Computed values

Within r2SCAN, orthorhombic Mn3TeS2 (space group Ibam, orthorhombic) is found to have a ΔHf of -0.84 eV atom⁻¹.

orthorhombic AgAlZrS4 (space group Imma, orthorhombic) was studied in r2SCAN, where its ΔHf equals -1.24 eV atom⁻¹.